First-principles data

We ran harmonic transition-state theory on optB88-vdW//rev-vdW-DF2 on the MoSi2(10-11) surface reaction SiCl2CH3* → SiClCH3* + Cl* (hexagonal crystal structure, Si-terminated slab) (remark: the same calculation in rev-vdW-DF2 missed its lab check on barriers) and found that its log10 of the rate constant of the forward reaction in s⁻¹ at 200 °C is 9.8, its log10 of the rate constant of the forward reaction in s⁻¹ at 300 °C is 10.2, its log10 of the rate constant of the forward reaction in s⁻¹ at 400 °C is 10.5 and its lg(k_rev/s⁻¹) at 300 °C, site-normalised, unit coverages is 4.8.
We ran harmonic transition-state theory on RPBE//rev-vdW-DF2 on the reaction Ir(EtCp)(chd)* + O* → Ir(cyclo[CH2CHCHCHCHCH])(EtCp)* + OH* on Ir(111) precovered with 7.4 O per nm² (1.61 nm² cell, chd: 1,3-cyclohexadiene) (remark: includes a transfer of charge that depends on the cell, and is probably overstated; an adsorbed state may be short-lived; the barrier may be too high, as the path starts above the reactants' lowest state; may be too fast, as any rise to the separated fragments isn't counted) and found that its log10 of the forward rate constant in site⁻¹ s⁻¹ at 200 °C and unit coverages is 4.9, its log10 of the forward rate constant in site⁻¹ s⁻¹ at 300 °C and unit coverages is 6.3 and its log10 of the forward rate constant in site⁻¹ s⁻¹ at 400 °C and unit coverages is 7.3.
We ran harmonic transition-state theory on optB88-vdW//rev-vdW-DF2 on Al(CH3CH(CH2)CH3)2 → Al(CH3CH(CH2)CH3) + CH3CH(CH2)CH3 (all species adsorbed, Al3Sc(111), Al/Sc termination) (remark: the same calculation in rev-vdW-DF2 missed its lab check on barriers) and found that its log10 of the rate constant of the forward reaction in s⁻¹ at 200 °C is 4.6, its log10 of the rate constant of the forward reaction in s⁻¹ at 300 °C is 6.1, its log10 of the rate constant of the forward reaction in s⁻¹ at 400 °C is 7.1 and its lg(k_rev/s⁻¹) at 300 °C, site-normalised, unit coverages is 7.4.
When the reaction Mo(HN(CH3)2)N* → MoN* + HN(CH3)2* on Mo/N-terminated β-Mo2N(001) is calculated with harmonic transition-state theory on optB88-vdW//rev-vdW-DF2 (remark: the same calculation in rev-vdW-DF2 missed its lab check on barriers; the program warned about an electronic state), the log10 of the rate constant of the forward reaction in s⁻¹ at 200 °C is 1.9, the log10 of the rate constant of the forward reaction in s⁻¹ at 300 °C is 3.9 and the log10 of the rate constant of the forward reaction in s⁻¹ at 400 °C is 5.3.
When scission of surface-bound RuH(PF2)2(PF3)2 into surface-bound RuH(PF2)(PF3)2 and PF2 on Ru(0001) is calculated with harmonic transition-state theory on RPBE//rev-vdW-DF2 (remark: a bond is so stretched that an adsorbate may be little more than its pieces; the saddle has no imaginary mode on a rigid slab; the path may not begin at the reactant's pose), the log10 of the rate constant of the forward reaction in s⁻¹ at 200 °C is 11.1, the log10 of the rate constant of the forward reaction in s⁻¹ at 300 °C is 11.3 and the log10 of the rate constant of the forward reaction in s⁻¹ at 400 °C is 11.5.
When the reaction Ni(dmap)* → Ni(CH3N(CH3)CH2C(CH3)O)* + H* on Si-terminated NiSi2(111) (dmap: 1-dimethylamino-2-propoxide) is calculated with harmonic transition-state theory on RPBE//rev-vdW-DF2 (remark: the barrier may be too low, as DFT didn't follow the whole path), the log10 of the rate constant of the forward reaction in s⁻¹ at 200 °C is -1.2, the log10 of the rate constant of the forward reaction in s⁻¹ at 300 °C is 1.3, the log10 of the rate constant of the forward reaction in s⁻¹ at 400 °C is 3.2 and the lg(k_rev/s⁻¹) at 300 °C, site-normalised, unit coverages is 7.6.
When the dissociation of adsorbed SiBrN(CH3)2 into adsorbed N(CH3)2 and SiBr on the Si-terminated C54 TiSi2(111) surface is calculated with harmonic transition-state theory on rev-vdW-DF2 (remark: this method missed its lab check on barriers), the log10 of the rate constant of the forward reaction in s⁻¹ at 200 °C is 7.0, the log10 of the rate constant of the forward reaction in s⁻¹ at 300 °C is 8.0 and the log10 of the rate constant of the forward reaction in s⁻¹ at 400 °C is 8.7.
We ran harmonic transition-state theory on rev-vdW-DF2 on the reaction Mo(PhEt)2* + O* → Mo(cyclo[C(CHCH3)CHCHCHCHCH])(PhEt)* + OH* on Mo(321) (PhEt: ethylbenzene) (remark: this method missed its lab check on barriers; the barrier may be too low, as DFT didn't follow the whole path) and found that its log10 of the forward rate constant in site⁻¹ s⁻¹ at 200 °C and unit coverages is -1.0, its log10 of the forward rate constant in site⁻¹ s⁻¹ at 300 °C and unit coverages is 1.3 and its log10 of the forward rate constant in site⁻¹ s⁻¹ at 400 °C and unit coverages is 3.0.